First-principles data

a regular Si atom (as a self-trapping site) near the interface of amorphous HfO2 on amorphous SiO2, 2.2 Å into the amorphous SiO2 from interface 1, at a site bonded to 4 O by DFT-HSE06 (remark: one site in one model; one charge is only metastable; this method missed its lab check; includes rebonding) → Franck–Condon (vertical) transition level from charge -1 to 0, above E_v of a-HfO2 2.32 eV, ionic relaxation energy in charge state 0 after a vertical transition from charge state -1 3.46 eV, configuration coordinate displacement ΔQ for the 0/-1 transition 13.0 amu^½ Å